First-principles data

sevenfold CoSi2(001)/Si(001) interface with Ga substituted for Si, at a coverage of 0.84 × 10¹⁴ atoms cm⁻² | DFT-r2SCAN (remark: another sort of site lies lower; a nearly equal site gives another shift; the contact is strongly strained; an idealized interface; this method failed its lab check) | energy of segregation from the silicon interior to the interface -0.47 eV | ΔE_seg (CoSi2 bulk → interface) -0.43 eV
Mg substituting for Al or Ga at the AlAs/GaAs(001) interface, at a coverage of 1.56 × 10¹⁴ atoms cm⁻² | DFT-r2SCAN | ΔE_seg (GaAs bulk → interface) 0.03 eV | ΔE_seg (AlAs bulk → interface) -0.08 eV | partition energy in AlAs relative to GaAs 0.11 eV
Sn_Si at the Ti5Si3(10-11)/Si(001) interface, at a coverage of 1.69 × 10¹⁴ atoms cm⁻² | DFT-HSE06 (remark: another sort of site lies lower; the contact is strongly strained; an idealized interface; the same calculation in r2SCAN failed its lab check) | energy of segregation from the silicon interior to the interface -0.42 eV | ΔE_seg (Ti5Si3 bulk → interface) -1.46 eV | dopant energy difference (Ti5Si3 interior minus Si interior) 1.04 eV
Cl interstitial at the PtSi(110)/Si0.5Ge0.5(111) interface, at a coverage of 0.63 × 10¹⁴ atoms cm⁻² | DFT-r2SCAN (remark: an idealized interface; this method failed its lab check) | ΔE_seg (Si0.5Ge0.5 bulk → interface) -2.40 eV | ΔE_seg (PtSi bulk → interface) -4.94 eV
ZrB2(0001) film on GaN(0001) substrate, C on the N site at the interface, at a coverage of 0.71 × 10¹⁴ atoms cm⁻² | DFT-r2SCAN (remark: the reference site may not be converged; an idealized interface; this method failed its lab check on Si and Ge) | ΔE_seg (GaN bulk → interface) -0.69 eV
N in place of Si at the interface of Y3Si5(0001) on Si(111), 1.3×10¹⁴ per cm² | DFT-HSE06 (remark: another sort of site lies lower; a lone dopant may differ; an idealized interface; the same calculation in r2SCAN failed its lab check) | energy of segregation from the silicon interior to the interface -1.85 eV | ΔE_seg (Y3Si5 bulk → interface) -0.90 eV | dopant energy difference (Y3Si5 interior minus Si interior) -0.95 eV | dopant-induced shift of the electron Schottky barrier 0.00 eV
Zr in place of Pt at the interface of PtSi(001) on Si(001), 0.84×10¹⁴ per cm² | DFT-HSE06 (remark: an idealized interface; the same calculation in r2SCAN failed its lab check) | ΔE_seg (PtSi bulk → interface) -1.62 eV | dopant-induced shift of the electron Schottky barrier -0.14 eV
substitutional Se on the N site at the Pt(001)/GaN(0001) interface, at a coverage of 1.42 × 10¹⁴ atoms cm⁻² | DFT-HSE06 (remark: the reference site may not be converged; a lone dopant may differ; an idealized interface; the same calculation in r2SCAN failed its lab check on Si and Ge) | ΔE_seg (GaN bulk → interface) -2.42 eV